Computed values

crystal, system, theory, remark, result
antipolar o-HfO2 (Pbca) with Ti substituted at 12.5% of the cation sites, "polar-phase (111) in-plane lattice, ε∥ = -2%, this phase in its lowest-energy epitaxial orientation, single quasirandom Hf28Ti4O64 supercell", PBEsol, not checked against measurements, total energy relative to the ferroelectric orthorhombic (Pca2_1) film -19.9 meV per formula unit
the reaction Ni(CH2CHCH2)(Cp)* → Ni(Cp)* + CH2CHCH2* on Si-terminated NiSi2(111) precovered with 5.2 CH2CHCH2 per nm², 1.15 nm² cell, harmonic transition-state theory on r²SCAN+rVV10//rev-vdW-DF2, "the same calculation in rev-vdW-DF2 missed its lab check on clean surfaces' barriers; the barrier may be too high, as the path starts above the reactants' lowest state; counts from the reactant's rearranged layer; the top may be too high, as its layer is in a higher form than the reactant's; the search may have missed a lower arrangement of the layer; the path may rise further; a lower path may have been missed; only an estimate, as no saddle converged; may be too fast, as any rise to the separated fragments isn't counted", "log10 of the reactive sticking coefficient at 300 °C, neglecting site blocking by the layer -34.0"
"bilayer of BP on MoSSe in AbA Ba stacking (sites lettered from the bottom, anions upper case, MoSSe as S-Mo-Se from the bottom)", "site order bottom to top, uppercase = anion, coherently strained layers", LDA, not checked against measurements, distance from the top atomic plane of the lower layer to the bottom atomic plane of the upper layer 3.452 Å; dipole potential step (upper vacuum relative to lower vacuum) 830.1 mV; rigid-layer shear (C) mode frequency 13.4 cm⁻¹; rigid-layer breathing mode frequency 51.0 cm⁻¹
zircon (ZrSiO4), "lanthanum–yttrium defect pair (La_Zr–Y_Zr), charge 0, spin 1, about C1 symmetry, nucleus: O with 1 Si at 1.65 Å and 2 Zr at 2.12 to 2.89 Å, with the most spin", HSE06, the defect's images may have set the spin's place, isotropic part of the ¹⁷O hyperfine tensor -27.2 MHz; ¹⁷O anisotropic HFCC A_aniso (A∥ = A_iso + 2A_aniso) -47.2 MHz; oxygen-17 quadrupole coupling constant (QCC) -9.67 MHz; quadrupolar asymmetry parameter ηQ 0.75; spin density integrated over the atom's Voronoi cell 0.579 electrons; PAW-sphere s spin population of the atom 0.011 electrons